{"compound": "BaGa2Te4", "space_group": "P4/nbm", "method": "WC", "cell volume per atom [Å^3/atom]": 34.0}
{"compound": "InGaCdO4", "space_group": "R3m", "method": "PET-MAD-S 1.6 (machine-learned potential)", "cell volume per atom [Å^3/atom]": 12.7}
{"compound": "Ti2NbCo6Ga3", "space_group": "Immm", "method": "MACE-MPA-0 (machine-learned potential)", "cell volume per atom [Å^3/atom]": 12.6}
{"compound": "CaPtAu2", "space_group": "P4/mmm", "method": "BLYP", "cell volume per atom [Å^3/atom]": 20.4}
{"compound": "GeSi3", "space_group": "P-4m2", "method": "r²SCAN", "cell volume per atom [Å^3/atom]": 20.7}
{"compound": "ordered Ga0.5Al1.5PBi", "space_group": "R3m", "system": "+0.75% isotropic strain within the (0001) plane", "method": "GGA-PBEsol", "cell volume per atom [Å^3/atom]": 26.0}
{"compound": "RbIn4I5", "space_group": "I4/m", "system": "+0.75% isotropic strain within the (001) plane", "method": "PBE0+SOC", "cell volume per atom [Å^3/atom]": 45.6}
{"compound": "ZrV3C4", "space_group": "Pm-3m", "method": "optB88-vdW", "cell volume per atom [Å^3/atom]": 10.2}
{"compound": "SnHgZn3S3Te2", "space_group": "Cm", "method": "GGA-PBEsol", "cell volume per atom [Å^3/atom]": 25.1}
{"compound": "InAl2S3", "space_group": "C2/m", "method": "r2SCAN+D3(BJ)", "cell volume per atom [Å^3/atom]": 23.6}
{"compound": "CaAl2Se4", "space_group": "Cccm", "method": "HSE", "cell volume per atom [Å^3/atom]": 25.4}
{"compound": "CdZn2Te3", "space_group": "Cc", "method": "PBEsol+D3", "cell volume per atom [Å^3/atom]": 29.7}
{"compound": "Mg3Rh3Ge", "space_group": "R-3m", "method": "LAK", "cell volume per atom [Å^3/atom]": 16.5}
{"compound": "CoSi", "space_group": "Pnma", "system": "+0.5% uniaxial strain parallel to [010]", "method": "DFT-LDA", "cell volume per atom [Å^3/atom]": 11.1}
{"compound": "L21 NbRu2Ga", "method": "r2SCAN-L", "cell volume per atom [Å^3/atom]": 14.8}
{"compound": "ordered MgS0.25Se0.75", "space_group": "R3m", "method": "GGA-PBEsol", "cell volume per atom [Å^3/atom]": 25.2}
{"compound": "alpha-Mg2C3", "system": "-1.2% isotropic strain within the (001) plane", "method": "BEEF-vdW", "cell volume per atom [Å^3/atom]": 12.6}
{"compound": "Nb3MoRu2", "space_group": "Cmmm", "method": "PET-OMat-S (machine-learned potential)", "cell volume per atom [Å^3/atom]": 16.3}
{"compound": "ordered Mg0.25Cd0.5Zn0.25Te", "space_group": "Pmm2", "method": "GGA-PBEsol", "cell volume per atom [Å^3/atom]": 32.3}
{"compound": "Ti2VZn", "space_group": "P4/mmm", "method": "GGA-PBEsol", "cell volume per atom [Å^3/atom]": 14.8}
{"compound": "Mn2FeZn", "space_group": "P4/mmm", "method": "GGA-PBEsol", "cell volume per atom [Å^3/atom]": 11.7}
{"compound": "KBa2AsO5", "space_group": "Immm", "method": "SevenNet-l3i5 (machine-learned potential)", "cell volume per atom [Å^3/atom]": 17.2}
{"compound": "B3PAsSb", "space_group": "Cm", "system": "-0.8% uniaxial strain parallel to [100]", "method": "PET-OMAD-S (machine-learned potential)", "cell volume per atom [Å^3/atom]": 14.0}
{"compound": "NbVAu2", "space_group": "P4/mmm", "system": "+1.5% isotropic strain within the (110) plane", "method": "r²SCAN", "cell volume per atom [Å^3/atom]": 16.5}